Gd₃Ir₂Te [Pmn2₁, No. 31] was studied in r²SCAN+rVV10, where its average volume per atom equals 24.3 A^3/atom. pentatungsten trisilicide [P4/nmm, No. 129] was studied in r2SCAN meta-GGA, where its average volume per atom equals 14.5 A^3/atom. WIr₈Pb [I4/mmm, No. 139] was studied in r2SCAN meta-GGA, where its average volume per atom equals 16.6 A^3/atom. Within r2SCAN meta-GGA, Sr₇LaIr₄Ta₄O₂₄ [R3, No. 146] is found to have an average volume per atom of 12.7 A^3/atom. Mg2Co5SiB2 [P4/mbm] was studied in r2SCAN meta-GGA, where its average volume per atom equals 10.2 A^3/atom. Within r2SCAN meta-GGA, Y₅Ni₁₀Al₂ [Cm, No. 8] is found to have an average volume per atom of 16.1 A^3/atom. Within r2SCAN meta-GGA, NiPt₃Si₄ [Pmn2₁, No. 31] is found to have an average volume per atom of 14.4 A^3/atom. Bi₂S [P3̄m1, No. 164] was studied in r²SCAN+rVV10, where its average volume per atom equals 29.9 A^3/atom. K₃BiPa₂O₉ [Cmmm, No. 65] was studied in r2SCAN meta-GGA, where its average volume per atom equals 15.9 A^3/atom. Within HSE06 hybrid DFT, CuAlTeS [Cc, No. 9] is found to have an average volume per atom of 22.8 A^3/atom. Within r2SCAN meta-GGA, Hf5Ge3Si2O20 [I-4] is found to have an average volume per atom of 10.1 A^3/atom. Within r2SCAN meta-GGA, Cu5PdSe4 [P-4] is found to have an average volume per atom of 17.6 A^3/atom.